[r2SCAN (VASP)] O2 on a monolayer of Os on Rh(111), with oxygen at 3/4 ML: O2 dissociation barrier = 0.59 eV, O2 dissociative adsorption energy = -2.73 eV, work function before O2 arrives = 5.98 eV
[PET-MAD (a learned potential)] oxygen on Ce(111) at +3% strain: O adsorption energy at 1/4 ML = -7.00 eV, O adsorption energy from 1/4 to 1/2 ML = -6.63 eV, O adsorption energy from 1/2 to 1 ML = -5.59 eV, upright O vibration at 1/4 ML = 188 cm⁻¹
[HSE06 hybrid DFT] Te hopping along O-Si⁴⁺-AlH(for O) at a Si(001)/SiO2 interface, model B (around 30: Si-O-Si 153° and 157°): energy change in the hop = -2.12 eV, migration barrier = 0.225 eV
[PET-MAD (a learned potential)] S-doped Mo Σ5(310) GB (interstitial site 1 + loose-site substitution): segregation energy per defect = -1.94 eV, boundary energy = -2.31 J/m², excess volume = 1.83 Å
[r2SCAN (VASP, relaxed)] a-Ti0.50(Si,Ge)0.50/Si0.5Ge0.5 (wide contact sample 7, dopant: As on Ge, plane 3, site 5, NN: 2 Ge, 2 Si): segregation energy from the bulk = -0.771 eV, shift of the electron barrier = -0.237 eV, volume added by the dopant = 0.218 Å³
[r2SCAN (VASP, relaxed, test path: True)] O hopping along NH(for O)-Si⁴⁺-CH2(for O) in amorphous SiO2, model D (around 18: Si-O-Si 116° and 148°): energy change in the hop = -1.27 eV, migration barrier = 3.42 eV
[PET-MAD (a learned potential)] +5.0%-strained Si(110)/SiO2 interface model A with P migrating across site 19 on the Si³⁺–O–Si⁴⁺ path (θ(Si–O–Si) = 143°): energy change in the hop = 0.079 eV, migration barrier = 1.21 eV
[r2SCAN (VASP, relaxed, spin orbit: False)] In-doped a-Ti0.50Si0.50/Si contact sample 26 (dopant on Si site 2, layer 2, coordination: 1 Ti + 4 Si): segregation energy from the bulk = -1.27 eV, shift of the electron barrier = 0.140 eV, volume added by the dopant = 7.55 Å³
[LDA (CP2K, on a learned potential's structure)] copper Σ5(310) boundary with an interstitial sulfur impurity at site #2: specific resistance = 0.8471 fΩ m²
[HSE06 (our DFT code, free layers: 2, layers: 4)] oxygen on V(110) at +2% strain: O adsorption energy at 1/4 ML = -5.59 eV, O adsorption energy from 1/4 to 1/2 ML = -4.70 eV, O adsorption energy from 1/2 to 1 ML = -3.75 eV, change in work function at 1/4 ML = -0.33 eV
[LDA (SIESTA, on a learned potential's structure, single-ζ)] Si-doped Ir Σ3(112) GB (substitution at the compact site): specific resistance = 0.7835 fΩ m²
[PET-MAD (a learned potential)] O/Mg/Au/Mg(0001) at -3% strain: O adsorption energy at 1/4 ML = -5.40 eV, O adsorption energy from 1/4 to 1/2 ML = -5.59 eV, O adsorption energy from 1/2 to 1 ML = -5.23 eV, upright O vibration at 1/4 ML = 303 cm⁻¹
[HSE06 hybrid DFT] Pb hopping along Si⁰-Ge(for Si³⁺)-S(for O) at a Si(001)/SiO2 interface, model A (entry 1: Si-Si 2.39 Å, Si-O-Si 118°) at +2.5% strain: formation energy relative to the atom in crystalline Si = 2.56 eV, energy change in the hop = -0.928 eV
[PET-MAD (a learned potential)] Ga hopping along Si⁴⁺-O-Si⁴⁺ in amorphous SiO2 with an oxygen vacancy (across 47: Si-O-Si 167°): formation energy relative to the atom in crystalline Si = 2.61 eV, energy change in the hop = 0.215 eV
[PET-MAD (a learned potential)] As migrating along the Si⁰–Si³⁺–O path at the Si(111)/SiO2 interface (model A, entry 13, Si–Si distance 2.34 Å, Si–O–Si angle 133°) under -9.5% strain: formation energy relative to the atom in crystalline Si = 2.44 eV, energy change in the hop = 2.11 eV
[r2SCAN meta-GGA] Σ3 (112) twin boundary in iridium: boundary energy = 0.944 J/m², excess volume = 0.235 Å, specific resistance = 0.5594 fΩ m²
[PET-MAD (a learned potential)] Si(111)/SiO2 interface (model A, ε = +5.0%) with Si hopping via O-Si⁴⁺-O around site 16 (θ(Si-O-Si) = 139°, 152°): formation energy relative to the atom in crystalline Si = 4.16 eV, migration barrier = 0.797 eV
[MP2 (Psi4)] the insertion of GeHF into H3Si-NH2: binding energy of the complex = 74.36 kJ/mol, insertion barrier = 37.63 kJ/mol, reaction energy = -85.43 kJ/mol
[PET-MAD (a learned potential, unrelaxed)] amorphous Ti0.62Si0.38 contact to Si with Sn substituted for Si at film site 11 (neighbours: 9 Ti, sample 4): segregation energy from the bulk = 0.0763 eV
[r2SCAN (VASP, relaxed)] In-doped a-Hf0.50Si0.50/Si contact sample 3 (dopant on Si site 2, layer 2, coordination: 1 Hf + 4 Si): segregation energy from the bulk = -1.37 eV, shift of the electron barrier = 0.273 eV, volume added by the dopant = 7.94 Å³
[PET-MAD (a learned potential)] Ru (10-11) GB with a vacancy at the open site (2× supercell): segregation energy per defect = 0.241 eV, boundary energy = 1.91 J/m², excess volume = 0.528 Å
[r2SCAN (VASP, relaxed, spin orbit: False)] In for Si in plane 1 (site 1, with 1 Ge and 3 Si as neighbours) at a contact of amorphous Ti0.33(Si,Ge)0.67 on Si0.5Ge0.5, sample 3: segregation energy from the bulk = -0.48 eV, shift of the electron barrier = 0.292 eV, volume added by the dopant = 5.10 Å³
[HSE06 with spin–orbit coupling] Sn-doped a-Hf0.50Si0.50/Si contact sample 3 (dopant on Si site 2, layer 2, coordination: 1 Hf + 4 Si): segregation energy from the bulk = -0.222 eV, shift of the electron barrier = 0.132 eV
[PET-OMATPES (a learned potential)] Σ19(331) boundary in cobalt with fluorine occupying interstitial position 1: segregation energy per defect = -2.54 eV, boundary energy = -1.64 J/m², excess volume = 0.905 Å